Calculated properties

Task: estimate the r²SCAN+rVV10 result for La8Te2S2I5 (P-3m1, trigonal).
Answer: ρ_calc 6.14 g/cc, cohesive energy E_c 4.80 eV/atom and D(E_F) 0.634 per eV per atom

Q: What does r²SCAN+rVV10 give for IrSbSe4 (C2/m)?
A: The ρ_calc is 7.30 g/cc, the E_hull (compound itself excluded from the hull) is -20 meV per atom and the cohesive energy E_c is 3.89 eV/atom.

Q: What does DFT-r2SCAN give for Dy6WO12 (R-3)?
A: The ρ_calc is 8.77 g/cc and the E_hull (compound itself excluded from the hull) is -20 meV per atom.

Task: estimate the DFT-r2SCAN result for chalcopyrite silver gallium disulfide (I-42d, tetragonal).
Answer: ρ_calc 4.66 g/cc and cohesive energy E_c 3.54 eV/atom
Experiment gives it a density of 4.72 g/cm³ (chalcopyrite, X-ray).

Q: What does DFT-r2SCAN give for Sc2RuHg (Fm-3m, cubic)?
A: The ρ_calc is 8.74 g/cc, the E_hull (compound itself excluded from the hull) is 141 meV per atom, the cohesive energy E_c is 4.18 eV/atom and the D(E_F) is 0.61 per eV per atom.

Q: What does DFT-PBEsol give for Sr7Mg16PtP16 (Cm, monoclinic)?
A: The ρ_calc is 3.11 g/cc, the E_hull (compound itself excluded from the hull) is 83 meV per atom and the D(E_F) is 0.25 per eV per atom.

Task: estimate the DFT-r2SCAN result for Zr3NbC2N2 (R-3m).
Answer: ρ_calc 7.19 g/cc, E_hull (compound itself excluded from the hull) 7 meV per atom, cohesive energy E_c 7.44 eV/atom and D(E_F) 0.30 per eV per atom

Task: estimate the DFT-r2SCAN result for YHfN2 (I4_1/amd, tetragonal).
Answer: ρ_calc 9.50 g/cc, E_hull (compound itself excluded from the hull) 68 meV per atom, cohesive energy E_c 6.93 eV/atom and D(E_F) 0.22 per eV per atom

Q: What does DFT-r2SCAN give for CuAuS (Cmme, orthorhombic)?
A: The ρ_calc is 7.35 g/cc, the E_hull (compound itself excluded from the hull) is 73 meV per atom and the cohesive energy E_c is 3.55 eV/atom.

Q: What does HSEsol give for K7Ca8PbBi8Cl48 (P-1, triclinic)?
A: The ρ_calc is 3.00 g/cc and the E_hull (compound itself excluded from the hull) is 27 meV per atom.

Task: estimate the r²SCAN+U result for Na2Mn(SO4)2 (C2/c).
Answer: ρ_calc 3.07 g/cc and E_hull (compound itself excluded from the hull) 1 meV per atom

Task: estimate the r²SCAN+U result for Mg24Zn4Ni3GeO32 (I4/mmm).
Answer: ρ_calc 4.39 g/cc and E_hull (compound itself excluded from the hull) 67 meV per atom

Q: What does DFT-r2SCAN give for chalcopyrite copper thiogallate?
A: The ρ_calc is 4.41 g/cc, the E_hull (compound itself excluded from the hull) is -68 meV per atom and the cohesive energy E_c is 3.87 eV/atom.
In the lab, it shows a density of 4.4 g/cm³ (gallite).

Q: What does DFT-r2SCAN give for K2B4O7 (P-1)?
A: The ρ_calc is 2.50 g/cc, the E_hull (compound itself excluded from the hull) is -19 meV per atom and the cohesive energy E_c is 6.13 eV/atom.

Q: What does DFT-r2SCAN give for BaGeTeO6 (P-6c2)?
A: The ρ_calc is 5.46 g/cc, the E_hull (compound itself excluded from the hull) is -58 meV per atom and the cohesive energy E_c is 4.77 eV/atom.

Task: estimate the DFT-r2SCAN result for Hf2VAl3 (R-3m).
Answer: ρ_calc 7.82 g/cc, E_hull (compound itself excluded from the hull) -39 meV per atom, cohesive energy E_c 5.21 eV/atom and D(E_F) 0.25 per eV per atom

Q: What does DFT-r2SCAN give for orthorhombic platinum monosilicide?
A: The ρ_calc is 12.29 g/cc, the E_hull (compound itself excluded from the hull) is -33 meV per atom, the cohesive energy E_c is 5.85 eV/atom and the D(E_F) is 0.22 per eV per atom.
When it is measured, the density is 12.4 g/cm³ (300 K).

Q: What does DFT-r2SCAN give for Ra4Co3O10 (P2_1/c, monoclinic)?
A: The ρ_calc is 8.34 g/cc, the E_hull (compound itself excluded from the hull) is 48 meV per atom and the cohesive energy E_c is 4.87 eV/atom.

Task: estimate the r²SCAN+rVV10 result for calcium lanthanum sulphide (I-42d, tetragonal).
Answer: ρ_calc 4.56 g/cc, E_hull (compound itself excluded from the hull) 6 meV per atom and cohesive energy E_c 5.79 eV/atom
When CaLa2S4 (phase not stated) is measured, the density is 4.53 g/cm³ (cubic).

Task: estimate the DFT-r2SCAN result for Al3BC (P6_3/mmc, hexagonal).
Answer: ρ_calc 2.86 g/cc, E_hull (compound itself excluded from the hull) 7 meV per atom and cohesive energy E_c 5.11 eV/atom

Task: estimate the DFT-r2SCAN result for Cu2Al2Te3Se (C2, monoclinic).
Answer: ρ_calc 5.17 g/cc, E_hull (compound itself excluded from the hull) 13 meV per atom and cohesive energy E_c 3.53 eV/atom

Q: What does DFT-r2SCAN give for La2Ir3Pb5 (Ibam, orthorhombic)?
A: The ρ_calc is 12.70 g/cc, the E_hull (compound itself excluded from the hull) is 150 meV per atom, the cohesive energy E_c is 4.64 eV/atom and the D(E_F) is 0.51 per eV per atom.

Q: What does r²SCAN+rVV10 give for rock-salt stannous selenide?
A: The ρ_calc is 6.13 g/cc, the E_hull (compound itself excluded from the hull) is 40 meV per atom, the cohesive energy E_c is 3.52 eV/atom and the D(E_F) is 0.01 per eV per atom.
In the lab, SnSe (Pnma) shows a cohesive energy of 619 kJ/mol (heats of formation). In the lab, SnSe (orthorhombic, Pnma) shows a density of 6.18 g/cm³.

Task: estimate the r²SCAN+rVV10 result for magnesium zirconium trioxide (R3c, rhombohedral).
Answer: ρ_calc 4.76 g/cc, E_hull (compound itself excluded from the hull) 55 meV per atom and cohesive energy E_c 6.70 eV/atom

Task: estimate the r²SCAN+rVV10 result for Ca4Te3S (P4/mmm, tetragonal).
Answer: ρ_calc 4.00 g/cc, E_hull (compound itself excluded from the hull) 61 meV per atom and cohesive energy E_c 4.44 eV/atom

Task: estimate the DFT-r2SCAN result for Pb3Zn3V2TeO14 (P321).
Answer: ρ_calc 6.30 g/cc, E_hull (compound itself excluded from the hull) -18 meV per atom and cohesive energy E_c 4.62 eV/atom
As measured, it has a density of 6.374 g/cm³ (trigonal, polycrystal, X-ray density).

Q: What does DFT-r2SCAN give for U2Pt2In (P4_2/mnm, tetragonal) (without spin polarization)?
A: The ρ_calc is 15.43 g/cc, the cohesive energy E_c is 5.50 eV/atom and the D(E_F) is 1.592 per eV per atom.

Task: estimate the r²SCAN+rVV10 result for hcp Gd (P63/mmc).
Answer: ρ_calc 7.87 g/cc, E_hull (compound itself excluded from the hull) 0 meV per atom, cohesive energy E_c 4.29 eV/atom and D(E_F) 0.55 per eV per atom
When it is measured, the density is 7.9 g/cm³ (hcp) and the cohesive energy is 4.14 eV per atom (hexagonal).

Task: estimate the DFT-r2SCAN result for Co14Al (P4_2/mnm, tetragonal).
Answer: ρ_calc 8.56 g/cc, E_hull (compound itself excluded from the hull) 94 meV per atom, cohesive energy E_c 4.63 eV/atom and D(E_F) 0.92 per eV per atom

Task: estimate the DFT-r2SCAN result for Tl3LaO6 (P2_1/m, monoclinic).
Answer: ρ_calc 9.80 g/cc, E_hull (compound itself excluded from the hull) 41 meV per atom and cohesive energy E_c 4.21 eV/atom

Task: estimate the r²SCAN+rVV10 result for YAu2 (I4/mmm, tetragonal).
Answer: ρ_calc 13.02 g/cc, cohesive energy E_c 4.90 eV/atom and D(E_F) 0.341 per eV per atom

Task: estimate the DFT-r2SCAN result for MnGe53 (F-43m, cubic).
Answer: ρ_calc 5.24 g/cc, E_hull (compound itself excluded from the hull) 29 meV per atom, cohesive energy E_c 3.84 eV/atom and D(E_F) 0.05 per eV per atom